Within r²SCAN+rVV10//rev-vdW-DF2, the reaction Co(tmeda)Cl* + AlH(CH3)2Cl* → Co(tmeda)(CH3)Cl* + AlH(CH3)Cl* on Al/Co-terminated CoAl(110) (tmeda: tetramethylethylenediamine) (remark: the same calculation in rev-vdW-DF2 missed its lab check; the energy of spin polarization is rev-vdW-DF2's; may be too high, as its change with spin is borrowed; only an estimate, as no saddle converged; the slab's lower magnetic state isn't used) is found to have an E_a relative to separately adsorbed reactants of 1.16 eV.

the CH₂C(N)CH₂O* + O* → CH₂C(N)CHO* + OH* step on the (111) surface of Cu was studied in r²SCAN+rVV10//rev-vdW-DF2 (remark: the same calculation in rev-vdW-DF2 missed its lab check), where its E_a relative to separately adsorbed reactants equals 1.23 eV.

Within r²SCAN+rVV10//rev-vdW-DF2, the reaction cyclo[C(CHC)CHCHCHCHCH]* + O* → cyclo[C(CHC)CHCCHCHCH]* + OH* on Ru(0001) (remark: the same calculation in rev-vdW-DF2 missed its lab check) is found to have an E_a relative to separately adsorbed reactants of 1.88 eV.

Within r²SCAN+rVV10//rev-vdW-DF2, the reaction Rh(hfac)* + O* → Rh(CF3C(O)CC(CF3)O)* + OH* on Rh(111) (hfac: hexafluoroacetylacetonate) (remark: the same calculation in rev-vdW-DF2 missed its lab check; the slab's lower magnetic state isn't used) is found to have an E_a relative to separately adsorbed reactants of 1.78 eV.